## herbertsmithite (Cu3ZnO6H6Cl2)
DFT (r2SCAN) results
remark: without LO-TO splitting
ω_max(Γ): 3503 cm^-1